| Compound | Theory | Remark | Reaction threshold energy from thermochemistry at 0 K [eV] |
|---|---|---|---|
| ionizing collision of an electron with a free SiFClI molecule producing SiFCl + I⁺ + 2e | r2SCAN-D4//ωB97X-D3(BJ) | not checked against measurements | 12.01 |
| reaction HfH₂(g) + e⁻ → HfH⁺(g) + H(g) + 2e⁻ | B2GP-PLYP-D3(BJ)//ωB97X-D3(BJ) | not checked against measurements | 9.56 |
| the gas-phase dissociative electron attachment e⁻ + BEt3 → BEt2 + C2H5⁻ | PBE0-D3(BJ)//ωB97X-D3(BJ) | not checked against measurements | 4.48 |
| reaction GeF₂(NH₂)₂(g) + e⁻ → GeF₂(NH₂)(g) + NH₂⁺(g) + 2e⁻ | CCSD(T)//ωB97X-D3(BJ) | not checked against measurements | 15.06 |